DFT results

Compound	System	Theory	Remark	Result
amorphous oxide of In and Ga in the atomic ratio 3:1	O atom (bonded to 3 In and 1 Ga at 2.00 to 2.18 Å), pristine, quenched model 1	r2SCAN with semicore states	such values missed their lab check; a learned potential made the glass	¹⁷O quadrupolar coupling constant C_Q -1.63 MHz
amorphous InGaZnO₄ (a-InGaZnO₄)	O atom (bonded to 1 In and 2 Ga; 2.65 Å from the defect) at an O vacancy (charge 0; the missing O was bonded to 2 In, 1 Ga and 1 Zn; nearest metals In at 1.8 Å, Zn at 1.9 Å, Ga at 2.2 Å, In at 2.7 Å and Zn at 3.2 Å)	DFT (r2SCAN)	such values missed their lab check; a learned potential made the glass	¹⁷O quadrupolar coupling constant C_Q 5.95 MHz; η (EFG) 0.69
a-InGaZnO (In:Ga:Zn = 4:2:3)	O atom (bonded to 2 In and 2 Ga; 3.37 Å from the defect) at an O vacancy holding one H (charge -1; as H on metal; the missing O was bonded to 2 In and 2 Ga; nearest metals In at 1.5 Å, Zn at 1.7 Å, In at 2.3 Å, Ga at 2.8 Å and Ga at 3.7 Å)	DFT (r2SCAN)	such values missed their lab check; a learned potential made the glass; metals trap two of the electrons, and in HSE06 such forms are almost never as stable as charge +1	¹⁷O quadrupolar coupling constant C_Q 2.67 MHz; η (EFG) 0.61
amorphous Ga-Zn oxide (Ga:Zn = 1:5)	O atom (bonded to 3 Zn; 3.08 Å from the defect) at interstitial H (charge -1; as H on metal; nearest metals Zn at 1.6 Å, Zn at 1.8 Å, Zn at 1.9 Å, Zn at 3.3 Å and Zn at 3.4 Å)	HSE06 on r2SCAN geometries	such values missed their lab check; a learned potential made the glass; usually not the lowest form at this charge	¹⁷O quadrupolar coupling constant C_Q 4.78 MHz